Formula & Symmetry & Functional & Result \\
\hline
GaLa$_4$SeS$_2$ & P2/m, No. 10 & r2SCAN+rVV10 & 4p orbital population per Ga atom (occupied states) 2.1; band center ε_4p − E$_F$ of occupied Ga states -0.83 eV; 4p orbital population per Se atom (occupied states) 4.5; band center ε_4p − E$_F$ of occupied Se states -4.05 eV; 3p orbital population per S atom (occupied states) 4.5; band center ε_3p − E$_F$ of occupied S states -4.41 eV \\
Nb6Mo5Cu & Immm & r2SCAN & 4d orbital population per Nb atom (occupied states) 4.2; band center ε_4d − E$_F$ of occupied Nb states -2.23 eV; 4d orbital population per Mo atom (occupied states) 5.3; band center ε_4d − E$_F$ of occupied Mo states -2.10 eV; 3d orbital population per Cu atom (occupied states) 9.6; band center ε_3d − E$_F$ of occupied Cu states -3.34 eV \\
Sr$_2$BaGe$_4$ & Immm, No. 71 & r2SCAN & unscreened Drude ħω_p 3.34 eV; minimum unscreened plasma energy over polarizations 1.97 eV; lowest plasmon frequency 11.88 eV; solar-weighted absorptance of an optically thick sample 57 %; T$_{lum}$ (film thickness 10 nm) 37 %; spectral width of the indefinite-permittivity range 0.00 eV \\
ZnInAlO4 & Cmcm & r2SCAN & electron effective mass along the b axis 0.28 m_0; m$_e$* along c 0.29 m_0; electron m* (∥ a) 0.30 m_0 \\
Nb$_2$CuLaO$_7$Cl & P4/mmm, No. 123 & HSE06 & highest Cu on-site moment magnitude within atom-centered spheres 0.72 μ_B \\
ScBaTlF$_6$ & P312, No. 149 & r2SCAN & d$_{NN}$(Sc–F) 2.03 Å; d$_{NN}$(Ba–F) 2.63 Å; d$_{NN}$(Tl–F) 2.70 Å \\
InCu$_5$Th & Pnma, No. 62 & r2SCAN & calculated E$_{gap}$ 0.00 eV \\
SrLaSi3 & Cmcm & r2SCAN & E$_f$ -0.62 eV atom⁻¹ \\